Computed values

Crystal & Case & Method & Remark & Equivalent sphere diameter below which it is more stable than the monoclinic (P21/c) phase (at that phase's density) [nm] \\
\hline
a Wulff-shaped particle of cubic P-43m ZrO2 & bare, from bulk and surface energies alone & r²SCAN+rVV10 & this method missed its lab check; rests on films that keep their phase only while their symmetry is held; rough under about 2 nm & 1.2 \\
Wulff-shaped particle of tetragonal (P42/nmc) HfO2 & with water at a chemical potential of -1.0 eV from a free molecule's energy at 0 K, from bulk and surface energies alone & one-shot HSE06 on r²SCAN+rVV10 orbitals and geometries & the same calculation in r2SCAN+rVV10 missed its lab check; rough under about 2 nm & 0.52 \\
Wulff-shaped particle of tetragonal (P42/nmc) Hf0.5Zr0.5O2 & bare, from bulk and surface energies alone & one-shot HSE06 on r²SCAN+rVV10 orbitals and geometries & the same calculation in r2SCAN+rVV10 missed its lab check; rough under about 2 nm & 0.82 \\